## polar orthorhombic ZrO2 (space group Pca2_1) with 3.12% of the cations replaced by Ga and 3.12% by Nb, cell and ions relaxed to zero stress, single Zr30GaNbO64 SQS cell
r²SCAN results
remark: not checked against measurements
mean optical permittivity: 5.06

## Ti(NH2)F4 on the N/Ti-terminated (100) surface of TiN
r²SCAN+rVV10//rev-vdW-DF2 results
remark: the same calculation in rev-vdW-DF2 missed its lab check
formation energy (against Ti(s), HF(g), NH3(g) and H2(g)): -10.61 eV

## amorphous Si3N4 surface with 4.3 NH2 nm⁻² and 4.3 NH nm⁻², reaction MoF6 → MoF5* + F* at a full inhibitor layer of acetic acid (bound by AcOH + NH2* → C2H3O2* + NH3; 4.3 per nm²), supercell area of 1.16 nm²
rev-vdW-DF2//r²SCAN+rVV10 results
remark: not checked against measurements; from a constrained structure, not a true saddle; its edge-sharing tetrahedra may be unusually reactive; one patch of a glass that a learned potential made; the slab has a lower form
transition-state energy (relative to the separated reactants): 0.09 eV
activation barrier (from the adsorbed state): 0.53 eV
shift of the transition-state energy by the inhibitor (inhibited less uninhibited surface, each at its best site): 0.53 eV

## free pair of neutral ruthenium and xenon atoms, pair energy minus the sum of the isolated-atom energies, lowest state found
scalar-relativistic ωB97M-V results
remark: not checked against measurements
interaction energy (0.8 Å apart): 664.1 eV
interaction energy (0.9 Å apart): 421.9 eV
interaction energy (1 Å apart): 274.6 eV
interaction energy (1.1 Å apart): 179.2 eV
interaction energy (1.2 Å apart): 117.8 eV
interaction energy (1.3 Å apart): 78.11 eV